First-principles data

We ran HSE on ZrMoWO8 (space group Cm, no. 8) (under uniaxial strain of +1.5% in the [010] direction, other dimensions fixed) (remark: doubtful) and found that its directional harmonic mean hole mass ⟨1/m_h*⟩⁻¹ is 1.908 m_e. When LaAuCu2 (space group Cmcm, no. 63) is calculated with SevenNet-l3i5 (machine-learned potential), the E_form is -0.40 eV atom⁻¹. When TiCu2Al (space group P63/mmc, no. 194) (+1.5% (0001) biaxial strain, out-of-plane dimension fixed) is calculated with GGA-PBEsol, the electronic density of states near the Fermi level (within about 0.2 eV) is 0.438 states/eV per atom, the ΔE vs. the undeformed cell is 6.119 meV per atom and the average in-plane normal stress (+ tensile, − compressive) is 4.972 GPa. We ran optB88-vdW on Ni2CuSn (space group Fm-3m) (+2% uniaxial strain along [110]) and found that its calculated VBM–CBM gap is 0.00 eV. When Mg6SnAl (space group P4/mmm) (+1.5% biaxial strain in the (100) plane, other dimensions held) is calculated with GGA-PBEsol, the calculated VBM–CBM gap is 0.00 eV. We ran HSEsol on Ti4Ta4TeSe3 (space group I4mm) (on the lattice of Hf4Ta4TeSe3) and found that its electronic density of states near the Fermi level (within about 0.4 eV) is 0.515 states/eV per atom. When Nb4InAlC2 (space group P-6m2) is calculated with PET-OMat-S (machine-learned potential), the B_0 is 154 GPa. When TiRh (space group P4/mmm) is calculated with HSE, the electronic density of states near the Fermi level (within about 0.2 eV) is 0.763 states/eV per atom and the mean carrier speed at the Fermi energy is 5.614 10⁵ m/s. We ran GGA-PBEsol on Mg3CdZnSeTe4 (space group Cm) and found that its B_0 is 41 GPa. When PbMg2Se2Te (space group Immm) is calculated with HSE, the conduction-band effective mass is 0.30 m_e. We ran r²SCAN on Al2PoTe2 (space group Imm2, no. 44) and found that its E_form is -0.46 eV atom⁻¹. We ran LDA on Ta4Mo3Ir (space group Pmmm) (remark: doubtful: it includes the strain energy of another functional's geometry) and found that its E_form is -0.31 eV atom⁻¹.